otherwise adsorbate-free β2(2×4) GaAs(001), reaction C2H5* → H* + C2H4(g) (β-hydride elimination; the group's β H atom goes to a surface Ga atom that is bonded to its site) at the two atoms of one dimer (As-C2H5 and bare As), one of the top dimers, in-plane cell area 2.55 nm² | rev-vdW-DF2//r²SCAN+rVV10 (remark: not checked against measurements; the saddle covers only part of the step) | reverse barrier (largest rise from a minimum to a saddle) 0.42 eV
cubic yttria, Cu-for-Y substitution, charge +2, spin 1, on the Y site with 6 O at a mean 2.28 Å, about C1 symmetry, nucleus: O with 1 Cu at 1.88 Å and 3 Y at 2.29 to 2.40 Å, 3.05 Å from the atom with the most spin | r²SCAN on HSE06 geometries (remark: a lower, rearranged state exists; in a test radical the isotropic part was over 25% off the all-electron value) | ¹⁷O isotropic hyperfine coupling constant -1.67 MHz | ¹⁷O dipolar hyperfine coupling T (A∥ = a_iso + 2T) -2.58 MHz